compound  system  method  remark  result
low-density a-InGaZnO4 (ρ = 5.24 g/cm³)  O atom (neighbours Zn at 1.91 Å (which has 4 O), Zn at 1.97 Å (4 O), In at 2.11 Å (6 O)), quenched, defect-free, sample ID 3, 1 eV broadening applied, energy calibrant: measured ZnO peak  r²SCAN with a full core hole  such values missed their lab check; a learned potential made the glass  onset energy of the oxygen K-edge NEXAFS spectrum at the 0.25 Mb level 531.57 eV; centroid energy of the O K-edge absorption spectrum between 528 and 548 eV 538.40 eV; energy position of peak 1 of 2 in the O K-edge X-ray absorption near-edge structure 533.4 eV; energy position of oxygen K-edge XANES peak 2 of 2 538.2 eV
originally pristine α-quartz SiO2(0001) siloxane surface that has adsorbed 3.5 HCl per square nanometer  periodic surface cell, 1.44 nm² in area  r²SCAN+rVV10  a rebuilt layer, which a real surface needn't reach  change in vacuum level on surface modification, aligned to the potential in the slab interior -0.49 eV